First-principles data

Formula  Space group  System  Functional  Result
intermetallic Nb6AlSn  #200  -  PBEsol  atomic volume 17.6 Å³/atom
Sc3As2S  P-3m1  +2.4% biaxial strain in the (0001) plane  MS0  density of states within about 0.2 eV of the Fermi energy 0.300 states/eV per atom; E(ε) − E(0) 10.36 meV atom⁻¹; mean biaxial stress (tension positive) 3.883 GPa